{"compound": "SrCa3Zn2N4", "space_group": "Amm2", "method": "r²SCAN", "average electron effective mass [m0]": 1.27}
{"compound": "Ti2N2O", "space_group": "#36", "system": "uniaxial strain ∥ [100]: +1.5%", "method": "PBE", "remark": "doubtful: the k-points may have missed a band edge, or a crossing of bands", "average electron effective mass [m0]": 0.99}
{"compound": "SrLi4Se2I2", "space_group": "#123", "system": "uniaxial strain ∥ [110]: +1%", "method": "PBEsol", "average electron effective mass [m0]": 0.56}
{"compound": "Ge2Si", "space_group": "#119", "method": "GFN1-xTB (tight binding)", "remark": "doubtful", "average electron effective mass [m0]": 0.28}
{"compound": "cubic BP", "method": "PBEsol", "average electron effective mass [m0]": 0.31, "measured": "electron mass 0.67 m_e (zincblende, 300 K)"}
{"compound": "Nb2MgSr3O9", "space_group": "#164", "system": "uniaxial strain ∥ [11-20]: -0.5%", "method": "PBE", "average electron effective mass [m0]": 0.70}
{"compound": "HfSiC2", "space_group": "#186", "method": "r2SCAN+rVV10", "average electron effective mass [m0]": 0.53}
{"compound": "TaLuCa2O6", "space_group": "#123", "method": "r2SCAN+D3(BJ)", "remark": "doubtful", "average electron effective mass [m0]": 0.48}